Simulation summary

| crystal | case | theory | remark | result |
|---|---|---|---|---|
| PF₂O(ads) → PF₂(ads) + O(ads) on the Rh(111) surface | - | r2SCAN+rVV10//rev-vdW-DF2 | not checked against measurements; the slab's lower magnetic state isn't used | reaction energy (each species adsorbed separately) 0.28 eV |
| MoO(OH)_ads + H_ads → MoO_ads + H₂O_ads on the Si termination of hexagonal MoSi₂(10-11) | - | r2SCAN+rVV10//rev-vdW-DF2 | this method puts whole depositions too far uphill | reaction energy (each species adsorbed separately) 1.61 eV |
| clean (110) facet of Mo | reaction FC6H4NH2 → C6H5FN* + H* (by C-H scission), surface cell area 1.12 nm² | r2SCAN+rVV10 | not checked against measurements | reaction energy (from the separated reactants to the adsorbed products) -3.36 eV |
| H-terminated Si(001)-(2×1) except at the reaction site | reaction CH3* + H* → CH4(g) (recombinative desorption) at neighbouring atoms of two dimers in one row (Si-CH3 and Ge-H), 2.36 nm² supercell | rev-vdW-DF2//r2SCAN+rVV10 | not checked against measurements; a state with two lone dangling bonds may have a lower, spin-polarized form | reaction energy (to the separated products) 1.71 eV; reaction energy (to the adsorbed products, before desorption) 1.59 eV; desorption energy of the gaseous product 0.11 eV |
| model native oxide of W: a-WO₃, 4.1 OH nm⁻² | reaction HfCp2Cl2 → Hf(C5H5)2Cl* + Cl* (HfCp2Cl2 = dichlorobis(cyclopentadienyl)hafnium), surface cell area 1.46 nm² | rev-vdW-DF2//r2SCAN+rVV10 | not checked against measurements; one patch of a glass that a learned potential made | reaction energy (from the separated reactants to the adsorbed products) -0.80 eV |
| reaction TaCp(CO)3* → TaCp(CO)2* + CO* on Si-terminated TaSi2(10-12) | - | RPBE//rev-vdW-DF2 | this method puts whole depositions too far uphill; the surface itself rearranges | reaction energy (each species adsorbed separately) -0.67 eV |
| *Al(CH₃)₂F → *Al(CH₃)₂ + *F on Al₃Ti(110) (Al-terminated) | - | r2SCAN+rVV10//rev-vdW-DF2 | this method puts whole depositions too far uphill | reaction energy (each species adsorbed separately) 0.47 eV |
| the reaction Ir(CH2CHCH2)2(CH2CCH2)* → Ir(CH2CHCH2)2* + CH2CCH2* on Ir(111) | - | rev-vdW-DF2 | this method puts whole depositions too far uphill | reaction energy (each species adsorbed separately) -0.29 eV |
| the reaction TaCp(CO)2* → TaCp(CO)* + CO* on Al-terminated Al3Ta(110) | - | r2SCAN+rVV10//rev-vdW-DF2 | this method puts whole depositions too far uphill | reaction energy (each species adsorbed separately) 0.23 eV |
| amorphous SiO₂ with 4.1 OH/nm² | reaction [CHO2]* + Ru(EtCp)2 → EtCp* + [CHO2]Ru(EtCp) (Ru(EtCp)2 = bis(ethylcyclopentadienyl)ruthenium) at a full inhibitor layer of HCOOH (bound by HCOOH + OH* → CHO2* + H2O; 4.1 per nm²), less one molecule per cell,, surface cell area 1.45 nm² | r2SCAN+rVV10 | not checked against measurements; one patch of a glass that a learned potential made; the slab has a lower form | reaction energy (from the separated reactants to the adsorbed products) 1.38 eV |
| reaction Ir(CH₃)F₅* + H* → IrF₅* + CH₄* on the Al/Ir-terminated IrAl(110) surface | - | r2SCAN+rVV10//rev-vdW-DF2 | this method puts whole depositions too far uphill | reaction energy (each species adsorbed separately) -0.95 eV |
| RuO(OH)* + H* → RuO* + H₂O* on Ru(10-11) | - | RPBE//rev-vdW-DF2 | this method puts whole depositions too far uphill | reaction energy (each species adsorbed separately) 0.74 eV |